DFT results

amorphous SiO2 surface at a coverage of 4.1 OH per nm², C atom (in a molecule with no bond to the surface; bonded to 3 H and C; one of 2 alike) of intact adsorbed acetone, 0.69 nm⁻² coverage by r2SCAN ΔSCF on r2SCAN+rVV10 geometries (remark: its lab check passed, but had no case like this; one small patch, and a learned potential made the glass; the surface is metastable, as it has a lower form; at best metastable, as a reacted form is lower) → C 1s core-electron binding energy (CEBE) from the adsorbate-free substrate's vacuum level on a scale anchored to one measured line 291.05 eV